Computed values

| formula | space group | theory | remark | result |
|---|---|---|---|---|
| AgAuSe | #4 | r²SCAN+rVV10 | - | fraction of incident sunlight absorbed by an opaque specimen 64 %; visible light transmittance of a 10 nm film 45 %; spectral width of the hyperbolic regime 0.00 eV; average interband ε₂ between 800 and 2500 nm 5.7 |
| Rb₃Ba₂PaTe₆ | #12 | r²SCAN+rVV10 | - | energy above the convex hull 0.0 meV/atom; cohesive energy of the solid 3.94 eV atom⁻¹; D_calc 4.98 g/cm^3; formation energy with SOC -1.544 eV atom⁻¹ |
| Ti₂CrNiIr₂Al₂ | #115 | r2SCAN meta-GGA | - | logarithmic volume derivative of the magnetic moment 2.05; bulk modulus under hydrostatic loading 196 GPa |
| CsTl₂MnBr₆ | #14 | r²SCAN+U+rVV10 | - | spin splitting between the valence band edges 0.03 eV; fully spin-polarised energy range at the bottom of the conduction band 2.86 eV |
| TbRh₂Ge₂ | #139 | r2SCAN meta-GGA | - | mean Bader atomic volume of terbium 17.0 Å3; mean Bader atomic volume of rhodium 18.4 Å3; mean Bader atomic volume of germanium 16.6 Å3 |
| La2PdGe | Amm2 | r2SCAN meta-GGA | - | mean Bader atomic volume of lanthanum 24.4 Å3; mean Bader atomic volume of palladium 28.9 Å3; mean Bader atomic volume of germanium 29.4 Å3 |
| Ba2Bi2O5 | P4/mmm | HSE06 hybrid DFT | - | theoretical band gap including spin-orbit coupling 0.00 eV |
| SrAgF₄ | #12 | r2SCAN meta-GGA | - | average spin moment ms per Ag site including the moments it induces 1 μB |
| TbCuPb | #186 | HSE06 hybrid DFT | 4f levels left out | theoretical band gap Eg 0.00 eV |
| LiCeCuS3 | P21/m | r²SCAN shifted to the HSE06 gap | - | nb(589 nm) 2.57; principal refractive index at 589 nm (axis inclined 9° to c) 2.94; refractive index at 589 nm for light polarized almost perpendicular to the bc plane 3.01 |
| PtAuGa₄ | #123 | r2SCAN meta-GGA | - | main component Vzz of the EFG tensor at Ga -3.14 ×10²¹ V/m²; asymmetry parameter η of the Ga EFG tensor 0.91; unsigned quadrupole coupling constant (QCC) of Ga 13.0 MHz; Ga NQR frequency ν_NQR (highest line) 7.34 MHz |
| Mg2Rh3O8 | C2/m | HSE06 hybrid DFT | - | theoretical Eg^dir 0.81 eV |
| LaPt₄Zn₂Al | #166 | r2SCAN meta-GGA | - | plasma frequency ωp 4.79 eV; √⟨v_F²⟩ 6.24 ×10⁵ m/s; interconnect figure of merit ρλ 14.4 ×10⁻¹⁶ Ω m²; ωp,min 3.86 eV; maximum plasma frequency 5.20 eV; resistivity × MFP along the best axis 12.3 ×10⁻¹⁶ Ω m² |
| KNaSe₅ | #8 | r²SCAN+rVV10 | - | electron m* at 24° relative to [101] 0.15 m0; me* along b 1.1 m0; electron m* at 15° relative to [101̄] 1.4 m0 |
| Sn₃SbF₉ | #57 | r2SCAN meta-GGA | - | bulk modulus 17 GPa |
| Ru2ZnGe | Fm-3m | r2SCAN meta-GGA | - | occupation n_4d per Ru atom 7.7; Ru 4d-band center vs. EF (occupied states) -2.18 eV; occupation n_3d per Zn atom 9.9; Zn 3d-band center vs. EF (occupied states) -7.29 eV; occupation n_4s per Ge atom 1.3; Ge 4s-band center vs. EF (occupied states) -9.72 eV |
| LiGa(SeO₃)₂ | #122 | r2SCAN meta-GGA | - | heat of formation -1.41 eV atom⁻¹ |
| FeSbO₂F₂ | #15 | r²SCAN+U | - | net magnetization 0.00 Bohr magnetons per atom |
| yttrium oxytelluride | #70 | r2SCAN meta-GGA | - | bandgap pressure coefficient αP -11.1 meV/GPa; theoretical V(dE_g/dV) 1.21 eV; theoretical hydrostatic deformation potential of the lowest direct gap (dE/d ln V) 1.21 eV; bulk modulus under hydrostatic loading 109 GPa |
| Al2(SeO4)3 | R-3 | r2SCAN meta-GGA | - | C11 122 GPa; C12 21.7 GPa; C13 41.4 GPa; C33 95.3 GPa; C44 45.0 GPa; C14 -2.9 GPa |
| YNi4Ge2 | P42/mnm | r2SCAN meta-GGA | - | nearest-neighbour bond length d(Ni–Ge) 2.38 Å; nearest-neighbour bond length d(Y–Ge) 2.86 Å |
| Ti₅FeZn₄ | #123 | r2SCAN meta-GGA | - | imaginary part of the dielectric constant due to interband transitions at 3 eV 15; imaginary part of the dielectric constant due to interband transitions at 5 eV 6.5 |
| Y3Ir2In4 | P-6 | r2SCAN meta-GGA | - | heat of formation -0.77 eV atom⁻¹ |
| Sc₃Mg₂Ru | #123 | r2SCAN meta-GGA | metallic, and in good metals electrons carry most of the heat | Pugh ratio (K/G) 1.64; speed of sound (longitudinal) 5.66 km s⁻¹; shear wave velocity 3.28 km s⁻¹; average sound velocity 3.64 km s⁻¹; ΘD 391 K; κ_min 0.89 W m-1 K-1 |
| double perovskite LiSr₂ReO₆ | #225 | r2SCAN meta-GGA | - | mean Bader atomic volume of lithium 2.8 Å3; mean Bader atomic volume of strontium 15.9 Å3; mean Bader atomic volume of rhenium 8.2 Å3; mean Bader atomic volume of oxygen 13.0 Å3 |
| MgCoRu2C | P4/mmm | r2SCAN meta-GGA | - | occupation n_3d per Co atom 7.6; Co 3d-band center vs. EF (occupied states) -2.37 eV; occupation n_4d per Ru atom 7.3; Ru 4d-band center vs. EF (occupied states) -2.28 eV; occupation n_2p per C atom 3.3; C 2p-band center vs. EF (occupied states) -5.51 eV |
| BiSn₂Te₃ | #71 | r²SCAN+rVV10 | - | plasma frequency ωp 4.93 eV; √⟨v_F²⟩ 8.69 ×10⁵ m/s; interconnect figure of merit ρλ 19.6 ×10⁻¹⁶ Ω m²; ωp,min 3.69 eV; maximum plasma frequency 5.71 eV; resistivity × MFP along the best axis 14.0 ×10⁻¹⁶ Ω m² |
| Cs₄Sb₂O₅ | #8 | HSE06 hybrid DFT | - | theoretical band gap Eg 3.80 eV |
| TiVMoRh | #99 | r2SCAN meta-GGA | - | plasma frequency ωp 2.80 eV; √⟨v_F²⟩ 3.31 ×10⁵ m/s; interconnect figure of merit ρλ 22.9 ×10⁻¹⁶ Ω m²; ωp,min 2.44 eV; maximum plasma frequency 2.96 eV; resistivity × MFP along the best axis 20.7 ×10⁻¹⁶ Ω m² |
| La₄Rh₃ | #166 | r2SCAN meta-GGA | - | nearest-neighbour bond length d(La–Rh) 3.05 Å |
| Sc₄GeTe₃ | #139 | r2SCAN meta-GGA | - | bulk resistivity times mean free path along the axis where the product is largest 36.6 ×10⁻¹⁶ Ω m² |
| Zr2Cu2SnSiAs2 | P-4m2 | r2SCAN meta-GGA | - | occupation n_4p per As atom 4.0; As 4p-band center vs. EF (occupied states) -4.37 eV |